Computed values

Ga3La3NiSn2 (P-62m, #189) by DFT (r2SCAN) -> imaginary dielectric function ε2 (interband only) at 3 eV 16, imaginary dielectric function ε2 (interband only) at 5 eV 6.9